| compound | case | method | Ga-P WBO (bond to leaving group) | intrinsic atomic orbital partial charge on the central gallium atom [e] | leaving P atom charge (IAO) [e] |
|---|---|---|---|---|---|
| second intermediate in the aqueous oxidation of the Ga-P bond of Ga(OH)2(H2O)-PH2 (a cluster model of GaP) by H2O2 with H3O⁺ | 3 further explicit waters, etchant at 1 mol/L, its parts already together, multistep oxidation; at this point: with the bond whole and a new group other than water on the metal | ωB97M-V/SMD//B3LYP-D4 | 0.51 | 1.16 | 0.27 |